{"compound": "bare Mo(110) versus aminated monoclinic HfO2(001), with 3.8 bridging NH2 and 3.8 bridging OH per nm²", "system": "initial uptake of MoF6 with no inhibitor, precursor at 10 Pa", "method": "transition-state theory on rev-vdW-DF2//r2SCAN+rVV10 (no better than guessing on published processes)", "remark": "this method missed its lab check on sticking probabilities; first steps on ideal surfaces, not a film's selectivity; the limits are for a further step that takes 1 s or no time; the slab has a lower form; this approach missed its lab check on selectivity; uptake on Mo(110) may be too high", "lower limit of log10 of the uptake rate on Mo(110) over that on nitrided HfO2 (250 °C)": 0.2, "lower limit of log10 of the uptake rate on Mo(110) over that on nitrided HfO2 (400 °C)": 0.9, "lower limit of log10 of the uptake rate on Mo(110) over that on nitrided HfO2 (550 °C)": 1.6, "upper limit of log10 of the uptake rate on Mo(110) over that on nitrided HfO2 (250 °C)": 2.0, "upper limit of log10 of the uptake rate on Mo(110) over that on nitrided HfO2 (400 °C)": 3.5, "upper limit of log10 of the uptake rate on Mo(110) over that on nitrided HfO2 (550 °C)": 3.6}